Computed values

Crystal; Space group; Case; Theory; Result; experiment
magnetite (Fe3O4); Fd-3m, No. 227; -; CHGNet 0.3.0 (machine-learned potential); lowest optical phonon at the zone centre (negative if imaginary) 69.88 cm⁻¹; -
CdTe; R3m, No. 160; -; DFT-PBEsol; lowest optical phonon at the zone centre (negative if imaginary) 18.38 cm⁻¹; -
CoB; Cmcm, No. 63; strained +1.12% in shear between [010] and [100]; MACE-MPA-0 (machine-learned potential); lowest optical phonon at the zone centre (negative if imaginary) 195.2 cm⁻¹; -
CsLiSnBr4Cl2; C2, No. 5; -1% (001) biaxial strain; DFT-HSE06; lowest optical phonon at the zone centre (negative if imaginary) 26.39 cm⁻¹; -
BaSr2S3; Immm; -; HSEsol; lowest optical phonon at the zone centre (negative if imaginary) 87.88 cm⁻¹; -
WC-type RuB; -; -1% (10-10) biaxial strain; PET-OMAD-S (machine-learned potential); lowest optical phonon at the zone centre (negative if imaginary) 581.1 cm⁻¹; -
ordered LaCo2As0.5P1.5; Amm2, No. 38; -; DFT-PBEsol; lowest optical phonon at the zone centre (negative if imaginary) 99.72 cm⁻¹; -
Pt2Cu5Ni; I4/mmm; +2% biaxial strain in the (100) plane, other dimensions held; EAM (force field); lowest optical phonon at the zone centre (negative if imaginary) 52.88 cm⁻¹; -
Sn2WS5Se; P3m1, No. 156; -; r2SCAN+rVV10; lowest optical phonon at the zone centre (negative if imaginary) 21.57 cm⁻¹; -
ZrW2Si6; C222, No. 21; -; DFT-PBEsol; "lowest optical phonon at the zone centre (negative if imaginary) 128.7 cm⁻¹; electron-phonon coupling constant λ 0.360; electrons' mean free path at 300 K 7.013 nm"; -
galena (PbS); Fm-3m; +1% biaxial strain in the (111) plane; DFT (LDA); lowest optical phonon at the zone centre (negative if imaginary) 70.50 cm⁻¹; -
monoclinic Y2O3; C2/m, No. 12; strained +3.38% in shear between [100] and [010]; DFT-PBEsol; "lowest optical phonon at the zone centre (negative if imaginary) 89.49 cm⁻¹; mean electronic relative permittivity 4.415; long-wavelength refractive index (mean over directions) 2.101"; "unstrained Y2O3 (B, C2/m): refractive index = 1.97 (at 589 nm); unstrained Y2O3 (Ia-3): electronic permittivity = 3.7 (square of refractive index)"
D022 TaPd3; I4/mmm; +3% biaxial strain in the (001) plane; DFT-r2SCAN; lowest optical phonon at the zone centre (negative if imaginary) 107.9 cm⁻¹; -
Ag2CO3; P21/m; -1.5% biaxial strain in the (010) plane; PET-OMat-S+D3(BJ) (machine-learned potential); lowest optical phonon at the zone centre (negative if imaginary) 21.00 cm⁻¹; -
ScPtNiCu; Pmmm, No. 47; -; DFT-PBEsol; "lowest optical phonon at the zone centre (negative if imaginary) 147.5 cm⁻¹; electron-phonon coupling constant λ 0.117; electrons' mean free path at 300 K 28.90 nm"; -
KAlO2; Pna21; -; MACE-MPA-0+D3(BJ) (machine-learned potential); lowest optical phonon at the zone centre (negative if imaginary) 67.70 cm⁻¹; -